First-principles data

a-SiO2 with a surface OH coverage of 4.1 per nm², reaction O-H* + Hf(NMe2)4 → O-Hf(NMe2)3* + HNMe2 (Hf(NMe2)4 = tetrakis(dimethylamido)hafnium) at a full inhibitor layer of butylphosphonic acid (bound by BuPO3H2 + OH* → PC4H10O3* + H2O; 3.4 per nm²), 1.45 nm² cell | r2SCAN+rVV10 (remark: not checked against measurements; from a constrained structure, not a true saddle; one patch of a glass that a learned potential made; the slab has a lower form) | transition-state energy (relative to the separated reactants) 3.81 eV | activation barrier (from the adsorbed state) 4.60 eV